Task: estimate the r2SCAN meta-GGA result for Sc2HfNbGe2 [No. 115].
Answer: lowest ω_opt(Γ) (< 0 if imaginary) 123.5 cm⁻¹

Task: estimate the DFT (PBEsol) result for Zr6PtAg [No. 200].
Answer: lowest ω_opt(Γ) (< 0 if imaginary) 92.27 cm⁻¹, electron-phonon coupling constant λ 0.864 and electronic MFP λ_e (T = 300 K) 1.914 nm

Q: What does MACE-MPA-0 (machine-learned potential) give for Hf2TaN [No. 65]?
A: The lowest ω_opt(Γ) (< 0 if imaginary) is 55.51 cm⁻¹.

Q: What does r2SCAN meta-GGA give for Cs2TiCl4Br2 [No. 12] (in the unit cell of Cs2HfCl4Br2)?
A: The lowest ω_opt(Γ) (< 0 if imaginary) is 32.66 cm⁻¹, the mean high-frequency relative permittivity is 3.194 and the n_avg (long-wavelength limit, mean over directions) is 1.787.

Task: estimate the DFT (PBEsol) result for La7In [No. 225].
Answer: lowest ω_opt(Γ) (< 0 if imaginary) 24.07 cm⁻¹

Task: estimate the DFT (PBEsol) result for tungstic oxide [No. 221] ([001], [110] shear strain component = +6.75%).
Answer: lowest ω_opt(Γ) (< 0 if imaginary) -274.6 cm⁻¹

Q: What does HISS give for ThSi2-type YSi2 [I41/amd] (+1.5% biaxial strain in the (001) plane, other dimensions held)?
A: The lowest ω_opt(Γ) (< 0 if imaginary) is 92.97 cm⁻¹.

Task: estimate the DFT (PBEsol) result for MgBeZn2S4 [No. 160].
Answer: lowest ω_opt(Γ) (< 0 if imaginary) 52.01 cm⁻¹, mean high-frequency relative permittivity 5.375, lattice thermal conductivity perpendicular to the c axis at 300 K 14.04 W/(m·K), n_avg (long-wavelength limit, mean over directions) 2.318 and birefringence n_∥ − n_⊥ relative to the optic axis -0.009

Task: estimate the PET-OMAD-S (machine-learned potential) result for TiLiB [Cmcm].
Answer: lowest ω_opt(Γ) (< 0 if imaginary) 221.1 cm⁻¹

Task: estimate the DFT (PBEsol) result for RbCdAsBr3Cl3 [No. 1].
Answer: lowest ω_opt(Γ) (< 0 if imaginary) 28.97 cm⁻¹, mean high-frequency relative permittivity 3.555 and n_avg (long-wavelength limit, mean over directions) 1.885

Q: What does DFT (PBEsol) give for NbCu3 [No. 129] (in the unit cell of NbAu3)?
A: The lowest ω_opt(Γ) (< 0 if imaginary) is 41.38 cm⁻¹.

Q: What does DFT (PBEsol) give for V3Mn [P4/mmm]?
A: The lowest ω_opt(Γ) (< 0 if imaginary) is 187.8 cm⁻¹.

Task: estimate the DFT-LDA result for MnSi4 [Im-3m] (on the lattice of MnGe4).
Answer: lowest ω_opt(Γ) (< 0 if imaginary) -126.3 cm⁻¹

Task: estimate the r2SCAN meta-GGA result for WCoPt [No. 44] (uniaxial strain ε = -1% along [010]).
Answer: lowest ω_opt(Γ) (< 0 if imaginary) 121.3 cm⁻¹

Q: What does PET-MAD-S 1.6+D3(BJ) (machine-learned potential) give for strontium tellurate [No. 13]?
A: The lowest ω_opt(Γ) (< 0 if imaginary) is -53.20 cm⁻¹.

Q: What does DFT (PBEsol) give for Mg2Cd2ZnTe5 [Imm2]?
A: The lowest ω_opt(Γ) (< 0 if imaginary) is 28.04 cm⁻¹.